First-principles data

A substitutionally disordered alloy of Sn0.481Hf0.519Se2 in P-3m1 was studied in r2SCAN+rVV10, where its mean nearest-neighbor Sn–Se bond distance equals 2.71 Å and its mean nearest-neighbor Hf–Se bond distance equals 2.68 Å.

Within r2SCAN+U, a random alloy of CaCu3Mn2Ti2O12 in Im-3 is found to have a mean nearest-neighbor Mn–O bond distance of 1.91 Å and a mean nearest-neighbor Ti–O bond distance of 1.96 Å.

Within r2SCAN+rVV10, a substitutionally disordered alloy of CuIn0.1Al0.9Te2 in I-42d is found to have a mean nearest-neighbor In–Te bond distance of 2.79 Å and a mean nearest-neighbor Al–Te bond distance of 2.63 Å.

Within DFT-r2SCAN, a random alloy of Ta0.25Cr0.75 in Im-3m is found to have a mean nearest-neighbour Ta–Ta distance of 2.73 Å, a mean nearest-neighbor Ta–Cr bond distance of 2.67 Å and a mean nearest-neighbour Cr–Cr distance of 2.62 Å.

A substitutionally disordered alloy of GdTi0.25Mn0.75O3 in Pnma was studied in r2SCAN+U, where its mean nearest-neighbor Ti–O bond distance equals 1.98 Å and its mean nearest-neighbor Mn–O bond distance equals 2.07 Å.

A random alloy of Cr0.75Ti0.25B2 in P6/mmm was studied in DFT-r2SCAN, where its mean nearest-neighbor Cr–B bond distance equals 2.32 Å and its mean nearest-neighbor Ti–B bond distance equals 2.33 Å.

Within DFT-r2SCAN, a substitutionally disordered alloy of Co0.5Rh0.5Al in Pm-3m is found to have a mean nearest-neighbor Co–Al bond distance of 2.51 Å and a mean nearest-neighbor Rh–Al bond distance of 2.55 Å.

Within DFT-r2SCAN, a random alloy of Ta0.5V0.5Si2 in P6222 is found to have a mean nearest-neighbor Ta–Si bond distance of 2.66 Å and a mean nearest-neighbor V–Si bond distance of 2.61 Å.

A random alloy of Mg0.75Ag0.25Te in P63mc was studied in r2SCAN+rVV10, where its mean nearest-neighbor Mg–Te bond distance equals 2.78 Å and its mean nearest-neighbor Ag–Te bond distance equals 2.75 Å.

A substitutionally disordered alloy of Y3Ga0.75Al0.25C in Pm-3m was studied in DFT-r2SCAN, where its mean nearest-neighbor Y–Ga bond distance equals 3.44 Å and its mean nearest-neighbor Y–Al bond distance equals 3.45 Å.

Within DFT-r2SCAN, a random alloy of Ba0.9Sr0.1MoO4 in I41/a is found to have a mean nearest-neighbor Ba–O bond distance of 2.76 Å and a mean nearest-neighbor Sr–O bond distance of 2.66 Å.

A random alloy of LuAgAu3 in I4/m was studied in DFT-r2SCAN, where its mean nearest-neighbor Lu–Ag bond distance equals 3.02 Å, its mean nearest-neighbor Lu–Au bond distance equals 2.96 Å, its mean nearest-neighbour Ag–Ag distance equals 2.94 Å, its mean nearest-neighbor Ag–Au bond distance equals 2.95 Å and its mean nearest-neighbour Au–Au distance equals 2.99 Å.

Within DFT-r2SCAN, a random alloy of Mg2Ge0.971C0.029 in Fm-3m is found to have a mean nearest-neighbor Mg–Ge bond distance of 2.75 Å and a mean nearest-neighbor Mg–C bond distance of 2.56 Å.

A substitutionally disordered alloy of AgIn(Se0.104S0.896)2 in I-42d was studied in r2SCAN+rVV10, where its mean nearest-neighbor Ag–Se bond distance equals 2.66 Å, its mean nearest-neighbor Ag–S bond distance equals 2.54 Å, its mean nearest-neighbor In–Se bond distance equals 2.58 Å and its mean nearest-neighbor In–S bond distance equals 2.47 Å.

A random alloy of Lu0.125Gd0.875TaO4 in P2/c was studied in DFT-r2SCAN, where its mean nearest-neighbor Lu–O bond distance equals 2.36 Å and its mean nearest-neighbor Gd–O bond distance equals 2.40 Å.

Within DFT-r2SCAN, a substitutionally disordered alloy of Mg0.875Cr0.125O in Fm-3m is found to have a mean nearest-neighbor Mg–O bond distance of 2.11 Å and a mean nearest-neighbor Cr–O bond distance of 2.16 Å.

Within DFT-r2SCAN, a substitutionally disordered alloy of SrSi0.625Ge0.375O3 in C2/c is found to have a mean nearest-neighbor Si–O bond distance of 1.63 Å and a mean nearest-neighbor Ge–O bond distance of 1.75 Å.

A random alloy of TiVGaC in P63/mmc was studied in DFT-r2SCAN, where its mean nearest-neighbor Ti–C bond distance equals 2.09 Å and its mean nearest-neighbor V–C bond distance equals 2.03 Å.

A substitutionally disordered alloy of (Ag0.875Cu0.125)2CdSiS4 in Pmn2_1 was studied in DFT-r2SCAN, where its mean nearest-neighbor Ag–S bond distance equals 2.55 Å and its mean nearest-neighbor Cu–S bond distance equals 2.35 Å.

A substitutionally disordered alloy of In0.927La0.073P in F-43m was studied in r2SCAN+rVV10, where its mean nearest-neighbor In–P bond distance equals 2.56 Å and its mean nearest-neighbor La–P bond distance equals 2.85 Å.

Within r2SCAN+rVV10, a substitutionally disordered alloy of Mo0.75Cr0.25Te2 in P6_3/mmc is found to have a mean nearest-neighbor Mo–Te bond distance of 2.73 Å and a mean nearest-neighbor Cr–Te bond distance of 2.69 Å.

A random alloy of V0.75Ta0.25B2 in P6/mmm was studied in DFT-r2SCAN, where its mean nearest-neighbor V–B bond distance equals 2.32 Å and its mean nearest-neighbor Ta–B bond distance equals 2.36 Å.

Within DFT-r2SCAN, a substitutionally disordered alloy of ScNb0.9Ta0.1O4 in P2/c is found to have a mean nearest-neighbor Nb–O bond distance of 2.01 Å and a mean nearest-neighbor Ta–O bond distance of 2.00 Å.

A substitutionally disordered alloy of HfTiN (Hf content 73.3%) in Fm-3m was studied in DFT-r2SCAN, where its mean nearest-neighbor Hf–N bond distance equals 2.24 Å and its mean nearest-neighbor Ti–N bond distance equals 2.22 Å.